According to r²SCAN, the (110) surface of Ag2 As1 Cu1 S4 (#82) (S-terminated, with AgCu beneath) has a work function of 5.96 eV.

According to RPA+ on HSE06's orbitals, O migration by the interstitial mechanism in Si (diamond-cubic, charge 0) (remark: At the highest saddle the closed shell isn't the lowest electronic state; In earlier runs, with structures that HSE06 relaxed itself, its barrier was 2.77 eV, so r2SCAN's may not suit this or the later methods; The program warned of gap_may_close) has a migration barrier (in all three dimensions) of 2.73 eV.

According to r2SCAN with HSE06 band edges, Ba vacancy in BaSiO3 (R-3m) (site 6c at 0 0 0.21) has a zero phonon line (electron capture at charge -1) of 4.05 eV, a relaxation energy (electron capture at charge -1) of 1.29 eV, a mean phonon energy (electron capture at charge -1) of 80 meV, a lower bound on the Huang Rhys factor (electron capture at charge -1) of 16.2, a classical barrier to nonradiative capture (electron capture at charge -1) of 1.47 eV and an emission peak if radiative (electron capture at charge -1) of 2.76 eV.

At the r²SCAN level, the (01-11) surface of Co2 Ga2 Ge1 (#164) (Ga-terminated, with Co beneath) shows a surface energy of 1.39 J/m2.

According to r2SCAN with HSE06 band edges, Ta on Si's site in Sr3Ta6Si4O26 (P-62m) (remark: further charges may be stable) has an emission width at 300 K (hole capture at charge 0) of 0.85 eV.

According to r2SCAN with HSE06 band edges, Li_Zn in Be1 O3 Zn2 (#44) (growth conditions giving the lowest defect formation energy) (remark: further charges may be stable) has a formation energy with Fermi level at valence band top (charge +1) of 2.03 eV, a formation energy with Fermi level at valence band top (charge 0) of 1.25 eV and a formation energy with Fermi level at valence band top (charge -1) of 2.02 eV.

At the r²SCAN level, dilute-limit Nb incorporation in tetragonal Mo5Si3 (remark: it replaces Mo) shows a heat of solution at saturation of 0.00 eV and a change of volume of 2.6 Å³ per solute atom.

According to r²SCAN, the (101) surface of MgTaIr2 (I4/mmm) (ending in half a plane of Mg over Ir) has a surface energy of 2.52 J/m2.